DFT results

| Compound | Case | Method | Remark | a_iso(¹¹⁵In) [MHz] | ¹¹⁵In hyperfine coupling tensor principal component (smallest in magnitude) [MHz] | Intermediate-magnitude principal value of the ¹¹⁵In hyperfine tensor [MHz] | ¹¹⁵In hyperfine interaction along the principal axis of strongest coupling [MHz] |
|---|---|---|---|---|---|---|---|
| InGaZnO₄ (amorphous, quench rate = 270 K/ps) | In atom (neighbours O at 2.12, 2.14, 2.16, 2.19, 2.27 and 2.34 Å; nearest metal Zn at 2.89 Å; 4.63 Å from the defect) at an O vacancy holding one H (charge 0; as H on metal; the missing O was bonded to 1 In, 1 Ga and 1 Zn; nearest metals Zn at 1.7 Å, In at 2.1 Å, Ga at 2.5 Å, Zn at 3.2 Å and Zn at 3.5 Å) | LAK on r2SCAN geometries | not checked against measurements; a learned potential made the glass; the isotropic part lacks core polarization; this form is never the stable one in HSE06 | 42.2 | 41.6 | 42.0 | 43.1 |